First-principles data

GaMnTiC in P-6m2, no. 187, B_C center, sublattice concentration 1/8 / r2SCAN+rVV10 / electronic density of states near the Fermi level (within about 0.4 eV) 0.536 states/eV per atom / spin polarization near the Fermi level 3.45 % / total magnetic moment per cell 16.3 μ_B / highest spin moment of any atom 2.285 μ_B
Cr23C6 in Fm-3m, Re substituting for Cr (12-fold site), 1 in 23 / r2SCAN / electronic density of states near the Fermi level (within about 0.4 eV) 0.784 states/eV per atom
NiCo2HfSi5 in P3m1, no. 156 / HSE06 / electronic density of states near the Fermi level (within about 0.4 eV) 0.273 states/eV per atom
ZrScLa2As4 in P2/m, no. 10, V_Zr (q = 0) center, 32-atom supercell / rev-vdW-DF2 / electronic density of states near the Fermi level (within about 0.4 eV) 0.267 states/eV per atom
Ni3V4 in P6/mmm, no. 191 / PBEsol / electronic density of states near the Fermi level (within about 0.4 eV) 1.105 states/eV per atom
Pd2SrSb in Pnma, no. 62 / PBEsol / electronic density of states near the Fermi level (within about 0.4 eV) 0.329 states/eV per atom
Au16Fe2Ti9 in C2/m, no. 12, well-separated dopants / HISS / electronic density of states near the Fermi level (within about 0.4 eV) 0.249 states/eV per atom
V2Zr4C3N3 in P3m1, no. 156 / OFR2 / electronic density of states near the Fermi level (within about 0.4 eV) 0.423 states/eV per atom / spin polarization near the Fermi level 21.33 % / highest spin moment of any atom 1.525 μ_B
Bi2IrLiO6 in R3, no. 146, Ge_Bi center (site 2 of 2), sublattice concentration 1/6 / PBEsol / electronic density of states near the Fermi level (within about 0.4 eV) 0.411 states/eV per atom
CuZr2As4 in P-4m2, no. 115, Kr_i (q = 0) center, 28-atom supercell / HISS / electronic density of states near the Fermi level (within about 0.4 eV) 0.201 states/eV per atom
Pd2AuSnSb in P3m1, Ga substituting for Sn, 1 in 6 / r2SCAN / electronic density of states near the Fermi level (within about 0.4 eV) 0.355 states/eV per atom
B2 IrAl in Pm-3m, W substituting for Ir, 1 in 16 / HSE06 (remark: doubtful: a missing or small moment may come from starting with too little spin, or none) / electronic density of states near the Fermi level (within about 0.4 eV) 0.159 states/eV per atom
PdAgZn2 in Fm-3m / SOGGA / electronic density of states near the Fermi level (within about 0.4 eV) 0.317 states/eV per atom
Zn3Mg4 in P6/mmm, no. 191, In_Mg center (14-fold site), sublattice concentration 1/24 / vdW-DF-C09 / electronic density of states near the Fermi level (within about 0.4 eV) 0.313 states/eV per atom
YLa2MgO in P4/mmm, no. 123, La_Mg (q = 0) center, 40-atom supercell / r2SCAN / electronic density of states near the Fermi level (within about 0.4 eV) 0.817 states/eV per atom
CuAl2-type FeGe2, Cr_Ge center, sublattice concentration 1/16 / r2SCAN / electronic density of states near the Fermi level (within about 0.4 eV) 0.445 states/eV per atom / spin polarization near the Fermi level -4.85 % / highest spin moment of any atom 3.250 μ_B
SnTi2 in P6_3/mmc, no. 194, Ca_Sn center, sublattice concentration 1/12 / r2SCAN (remark: doubtful: the average over energy may be far from the value at the Fermi level itself, and can even change the other way) / electronic density of states near the Fermi level (within about 0.4 eV) 0.874 states/eV per atom
ordered Hf0.5Zr2.5Ru2 in P4/mmm, no. 123, Pt_Ru center (site 1 of 2), 12.5% Pt-doped / r2SCAN / electronic density of states near the Fermi level (within about 0.4 eV) 0.601 states/eV per atom
AgPd2Ca3 in P4/mmm, no. 123, V_Ca (q = 0) center (13-fold site), 24-atom supercell / HSE06 / electronic density of states near the Fermi level (within about 0.4 eV) 0.324 states/eV per atom
VTiTa3C5 in R3m, no. 160, neutral vanadium antisite on the titanium site, 40-atom supercell / r2SCAN / electronic density of states near the Fermi level (within about 0.4 eV) 0.339 states/eV per atom
Zn3NbZr4 in P4/mmm, no. 123, Ta_Nb center, sublattice concentration 1/4 / HSE03 / electronic density of states near the Fermi level (within about 0.4 eV) 0.734 states/eV per atom
ordered Ba0.5Sr0.25Ca0.25 in F-43m, no. 216 / LDA / electronic density of states near the Fermi level (within about 0.4 eV) 1.246 states/eV per atom
Ni3PdSr2Ge4 in C222, no. 21 / r2SCAN / electronic density of states near the Fermi level (within about 0.4 eV) 0.559 states/eV per atom
Al4Cu3Ru in P4/mmm, no. 123, In_Al center, sublattice concentration 1/16 / rev-vdW-DF2 / electronic density of states near the Fermi level (within about 0.4 eV) 0.342 states/eV per atom
W3Cr2N5 in P-6m2, Nb substituting for W (site 2 of 2), 1 in 12 / PBEsol / electronic density of states near the Fermi level (within about 0.4 eV) 0.650 states/eV per atom
Zn2IrMgO6 in R3, no. 146, V_Ir (q = 0) center, 40-atom supercell / r2SCAN / electronic density of states near the Fermi level (within about 0.4 eV) 0.480 states/eV per atom
AgGeSiP3 in Cm, no. 8, Fe_Ge center, 25% Fe-doped / r2SCAN / electronic density of states near the Fermi level (within about 0.4 eV) 0.190 states/eV per atom / spin polarization near the Fermi level -16.05 %
Pd9Zr2Ge in P4/mmm, no. 123, Ti_Zr center, sublattice concentration 1/4 / r2SCAN / electronic density of states near the Fermi level (within about 0.4 eV) 0.251 states/eV per atom
AlNi2Nb in P4/mmm, no. 123, Au_Ni center, 5% Au-doped / SG4 / electronic density of states near the Fermi level (within about 0.4 eV) 0.698 states/eV per atom
V3Ti2ZrC6 in C2/m, no. 12 / BEEF-vdW / electronic density of states near the Fermi level (within about 0.4 eV) 0.421 states/eV per atom
Ga4N3As in Cm, Pb substituting for Ga (next to 3 N), 1 in 16 / PBEsol / electronic density of states near the Fermi level (within about 0.4 eV) 0.092 states/eV per atom
Al2Sc6O in Fm-3m, no. 225 / SCAN+rVV10 / electronic density of states near the Fermi level (within about 0.4 eV) 0.963 states/eV per atom